{"compound": "oxygen vacancy with incorporated fluorine near the interface between amorphous ZrO2 and the amorphous Al2O3 beneath it", "system": "5.2 Å from interface 1 on the amorphous Al2O3 side", "method": "DFT (r2SCAN)", "remark": "one site in one model; shallow levels aren't counted; a nearby site is lower; a lower state of another sort isn't counted", "stable charge across the gap of amorphous ZrO2 [e]": 1}